Compound & Symmetry & Case & Method & Result \\
\hline
SnLiBr3 & R3c, no. 161 & (11-20) facet, film 7.2 angstroms in thickness & HISS & theoretical band gap 4.03 eV \\
Al3Cu2NiIr2 & Cmm2, no. 35 & neutral H interstitial defect, cell size N_atoms = 32 & HSEsol & density of states N(E) averaged over approximately EF ± 0.4 eV 0.326 states/eV per atom \\